{"formula": "Sc2GaN3", "sg": "Immm", "xc": "r2SCAN+D3(BJ)", "bulk modulus [GPa]": 221}
{"formula": "SrPbHfTiO6", "sg": "No. 25", "xc": "SevenNet-l3i5 (machine-learned potential)", "bulk modulus [GPa]": 122}
{"formula": "CrMo3", "sg": "Fm-3m", "xc": "MACE-MPA-0 (machine-learned potential)", "bulk modulus [GPa]": 303}
{"formula": "NbMo2S6", "sg": "Cm", "xc": "GFN1-xTB (tight binding)", "bulk modulus [GPa]": 50}